When O-doped wurtzite Al$_{0.75}$Sc$_{0.25}$N with O on 6.25% of anion sites and charge-compensating vacancies on 2.08% of cation sites ((0001) film, +3% biaxial strain, one Al$_{35}$Sc$_{12}$N$_{45}$O$_3$ SQS) is calculated with r2SCAN+rVV10, the mean bond length of Al is 1.918 Å.